Relaxed structures from a DFT study of these cases, among others:
- the reaction HBr(g) → HBr(surface, split or whole) on initially bare bixbyite Y2O3(111), after adsorbing 0.5 HBr per nm²
- the reaction HBr(g) → HBr(surface, split or whole) on initially bare bixbyite Y2O3(111), after adsorbing 1.5 HBr per nm²
- the removal of one surface atom as H2O(g) on initially bare bixbyite Y2O3(111), after adsorbing 1.5 HBr per nm²
- the reaction HBr(g) → HBr(surface, split or whole) on initially bare bixbyite Y2O3(111), after adsorbing 3.1 HBr per nm²
- the removal of one surface atom as YBr3(g) on initially bare bixbyite Y2O3(111), after adsorbing 3.1 HBr per nm²
- the removal of one surface atom as H2O(g) on initially bare bixbyite Y2O3(111), after adsorbing 3.1 HBr per nm²
- the reaction HBr(g) → HBr(surface, split or whole) on initially bare bixbyite Y2O3(111), after adsorbing 4.6 HBr per nm²
- the removal of one surface atom as YBr3(g) on initially bare bixbyite Y2O3(111), after adsorbing 4.6 HBr per nm²

They can include metastable forms and reference structures, such as a clean host or a free molecule. Learned potentials proposed many of the starting structures, and made any amorphous part.

The surface at one coverage (Br18H18O72Y48), relaxed in r2SCAN+rVV10 with the first 40 atoms held:
156
Lattice="14.9658 0 0 -7.4829 12.9608 0 0 0 28" pbc="T T F"
O -0.028 6.558 2
O -1.793 9.699 2
O 1.81 9.658 2.001
O 3.585 6.307 2.317
O -3.818 6.697 2.315
O 0.222 12.912 2.317
O 9.199 3.11 2.449
O 10.955 0.029 2.457
O 5.573 3.434 2.451
O 2.027 3.454 2.459
O 7.665 6.412 2.45
O 9.457 9.473 2.458
Y -0.003 8.639 2.75
Y 7.278 2.026 2.811
Y 9.565 5.29 2.811
Y 5.596 5.64 2.811
Y -1.866 5.791 2.893
Y 3.394 8.45 2.894
Y -1.538 11.675 2.894
Y 11.103 2.109 3.04
Y 3.754 2.286 3.041
Y 1.62 5.534 3.039
Y 7.582 8.562 3.041
Y -3.504 8.785 3.039
Y 1.873 11.597 3.039
Y 0.318 2.337 3.259
Y -5.621 11.512 3.259
Y 5.294 12.068 3.259
O 1.976 0.774 3.368
O 13.301 1.325 3.368
O 7.161 10.857 3.368
O 5.379 0.816 3.641
O 11.563 4.25 3.64
O 5.496 7.889 3.642
O -0.355 4.382 3.806
O 3.86 10.463 3.805
O -3.515 11.071 3.805
O -1.696 7.598 4.076
O 1.743 7.694 4.076
O -0.058 10.624 4.076
O 7.527 2.317 4.982
O 5.742 5.288 4.982
O 9.202 5.39 4.991
O 11.024 1.884 5.193
O 3.608 2.469 5.206
O 7.819 8.601 5.203
O 1.969 5.137 5.321
O -4.012 8.652 5.281
O 2.058 12.107 5.344
O 0.265 2.112 5.467
O -5.83 11.668 5.465
O 5.51 12.143 5.469
Y 2.118 0.903 5.837
Y 5.578 1.309 5.836
Y 10.998 4.195 5.831
Y 5.826 7.454 5.799
Y 7.194 10.659 5.849
Y 13.115 1.391 5.851
Y -0.016 4.383 6.016
Y -3.728 10.746 6.017
Y 3.685 10.742 6.007
Y 9.103 1.169 6.112
Y 7.548 4.317 6.125
Y 3.916 4.516 6.129
Y 1.866 7.292 6.212
Y 9.467 7.34 6.169
Y -2.097 7.709 6.223
Y 0.234 10.896 6.192
O -1.752 9.888 6.647
O -3.49 12.92 6.594
O 7.184 0.045 6.742
O 12.915 3.482 6.717
O -0.194 6.545 6.667
O 1.921 9.504 6.652
O 5.462 9.474 6.659
O 3.968 6.713 6.783
O 5.717 3.332 6.948
O 11.345 6.158 6.856
O 9.336 3.288 7.025
O 7.494 6.436 6.998
H 5.536 2.874 7.794
H 7.12 6.705 7.862
O 13.154 0.914 8.057
O 1.739 1.115 8.095
O 9.877 8.129 8.128
O 7.533 10.852 8.13
O 0.166 4.207 8.234
O 3.252 4.392 8.204
O 9.507 0.795 8.268
O -3.928 10.759 8.266
O 3.726 10.888 8.294
O 1.888 7.442 8.53
O -1.912 7.744 8.53
O 0.14 10.78 8.477
O 5.378 1.343 8.551
O 7.601 4.378 8.803
O 5.822 7.507 8.834
Y -3.846 12.896 8.841
Y -1.817 3.241 8.912
Y 5.629 9.819 8.877
Y -0.082 6.447 8.953
Y 3.736 6.357 9.032
Y 1.921 9.649 8.981
Y -1.876 9.897 8.962
Y -0.108 12.943 8.974
Y 14.951 0.023 9.227
Y 9.365 2.824 9.231
Y 1.797 3.159 9.177
H 7.903 5.236 9.19
Y -3.719 6.707 9.151
Y 3.875 12.912 9.155
O 10.904 4.466 9.273
Y -5.669 9.827 9.258
H 5.591 1.837 9.36
H 6.857 4.139 9.4
H 6.303 7.25 9.64
O -1.663 5.257 9.947
O 7.544 1.892 10.049
O -1.973 11.974 9.989
O 11.481 1.984 10.098
O -0.158 2.138 10.093
O 5.623 11.821 10.071
O -5.601 11.989 10.068
H 11.01 4.472 10.248
Br 8.578 6.739 10.536
O 7.356 9.673 10.83
H -1.884 5.342 10.893
Br -0.027 8.66 10.945
Br 3.861 8.702 10.944
H -1.972 12.14 10.947
H 7.377 1.903 11.008
Br 5.404 4.772 10.966
H 5.783 11.859 11.035
Br 1.921 11.96 11.016
H -5.626 12.154 11.026
H -0.252 2.198 11.058
H 11.461 2.171 11.052
Br 1.696 5.307 11.052
Br -3.706 9.229 11.149
Br 3.205 1.731 11.192
H 7.323 10.491 11.39
H 7.287 8.946 11.507
Br 9.323 3.282 12.147
Br -3.412 6.04 12.304
Br 7.412 12.552 12.402
Br 6.254 0.88 12.864
H 13.801 1.515 13.03
Br 13.193 2.839 12.996
Y 4.87 3.177 13.323
Y 8.911 5.783 13.424
Br 7.009 7.843 13.461
H 5.101 6.731 13.795
Br 3.866 5.989 14.097
Br 2.883 2.506 14.847
Br 6.987 4.183 14.777
Br 10.045 6.277 15.686

The surface at one coverage (Br18H18O72Y48), relaxed in r2SCAN+rVV10 with the first 40 atoms held:
156
Lattice="14.9658 0 0 -7.4829 12.9608 0 0 0 28" pbc="T T F"
O -0.028 6.558 2
O -1.793 9.699 2
O 1.81 9.658 2.001
O 3.585 6.307 2.317
O -3.818 6.697 2.315
O 0.222 12.912 2.317
O 9.199 3.11 2.449
O 10.955 0.029 2.457
O 5.573 3.434 2.451
O 2.027 3.454 2.459
O 7.665 6.412 2.45
O 9.457 9.473 2.458
Y -0.003 8.639 2.75
Y 7.278 2.026 2.811
Y 9.565 5.29 2.811
Y 5.596 5.64 2.811
Y -1.866 5.791 2.893
Y 3.394 8.45 2.894
Y -1.538 11.675 2.894
Y 11.103 2.109 3.04
Y 3.754 2.286 3.041
Y 1.62 5.534 3.039
Y 7.582 8.562 3.041
Y -3.504 8.785 3.039
Y 1.873 11.597 3.039
Y 0.318 2.337 3.259
Y -5.621 11.512 3.259
Y 5.294 12.068 3.259
O 1.976 0.774 3.368
O 13.301 1.325 3.368
O 7.161 10.857 3.368
O 5.379 0.816 3.641
O 11.563 4.25 3.64
O 5.496 7.889 3.642
O -0.355 4.382 3.806
O 3.86 10.463 3.805
O -3.515 11.071 3.805
O -1.696 7.598 4.076
O 1.743 7.694 4.076
O -0.058 10.624 4.076
O 7.558 2.28 4.997
O 5.695 5.335 5.012
O 9.233 5.429 4.99
O 7.776 8.528 5.13
O 11.03 1.877 5.182
O 3.63 2.491 5.183
O -3.986 8.602 5.306
O 1.974 5.133 5.363
O -5.844 11.747 5.381
O 2.064 12.126 5.365
O 0.258 2.114 5.457
O 5.514 12.175 5.453
Y 2.16 0.949 5.823
Y 13.119 1.402 5.755
Y 10.974 4.142 5.753
Y 7.295 10.597 5.761
Y 5.598 1.313 5.915
Y 5.837 7.459 5.911
Y 0.007 4.372 5.999
Y 3.707 10.808 6.007
Y -3.94 10.693 6.11
Y 9.104 1.198 6.161
Y 7.487 4.362 6.183
Y 3.959 4.502 6.171
Y 1.837 7.304 6.19
Y -2.076 7.746 6.199
Y 0.198 10.921 6.199
Y 9.381 7.403 6.253
O -1.996 3.499 6.638
O 11.389 6.162 6.649
O -3.498 12.836 6.609
O -0.233 6.548 6.687
O 1.905 9.551 6.681
O 5.534 9.61 6.745
O 7.29 0.037 6.769
O 3.882 6.744 6.768
O -1.816 9.857 6.79
O 5.679 3.289 6.927
O 9.338 3.31 6.955
O 7.506 6.469 6.99
O 9.074 9.613 7.124
H 11.421 5.721 7.533
O 2.289 1.649 7.926
O 12.64 1.15 8.126
H 8.938 9.836 8.05
Br 7.618 12.264 8.201
H 13.438 0.604 8.294
O 0.196 4.255 8.274
O 3.643 11.067 8.322
O 3.631 4.446 8.449
O 9.433 1.024 8.498
O 1.774 7.467 8.494
O 5.625 1.133 8.57
O 0.05 10.842 8.563
O -3.783 10.898 8.578
O 7.475 4.362 8.696
O 9.717 7.198 8.687
O -2.054 7.575 8.701
O 5.692 7.594 8.708
Y 3.682 0.257 8.843
Y -1.799 3.359 8.84
O 11.244 4.563 8.806
Y 5.433 9.733 8.942
Y 7.453 0.057 9.007
Y -0.082 6.43 8.952
Y 3.745 6.618 9.043
H 9.676 8.118 8.99
Y -1.836 9.75 9.036
Y 1.882 9.658 8.958
Y 5.523 3.258 9.103
Y 9.367 3.343 9.113
Y 7.493 6.505 9.165
H -4.411 10.523 9.213
Y 1.907 3.238 9.26
Y 3.652 12.916 9.394
Y -3.452 6.364 10.046
O 3.67 8.791 10.048
O -0.061 2.007 10.179
O 3.683 2.199 10.285
O -1.511 5.159 10.254
Br 7.88 9.435 10.299
O 5.484 11.867 10.531
O -5.251 12.686 10.853
H -0.23 2.426 11.046
Br -0.003 8.597 10.988
H 3.8 8.915 11.015
Br 7.505 2.141 11.08
Br 11.434 2.258 11.083
Br 1.755 5.408 11.135
Br -1.851 11.978 11.082
Y 7.465 12.818 11.102
H 3.857 2.131 11.24
H -1.305 5.175 11.205
Br 5.468 5.467 11.162
Br -3.819 9.053 11.242
Br 1.866 11.763 11.161
H 2.532 0.554 11.282
H 5.144 11.399 11.331
Br 9.161 5.422 11.387
Y -4.099 11.557 12.786
Br 4.639 9.735 12.903
Br -2.55 6.161 12.963
H 6.122 8.687 13.11
Br -0.544 1.58 13.25
O 7.087 8.15 13.212
Br 3.549 1.214 13.432
H 6.434 5.017 13.383
Br 8.179 11.198 13.441
H 11.273 3.069 13.516
H 7.747 8.832 13.46
H 12.165 4.446 13.654
H 12.803 2.879 13.819
H 7.057 7.411 13.869
O 12 3.442 14.048
Br 6.918 5.303 14.707
Br -3.105 10.345 14.854
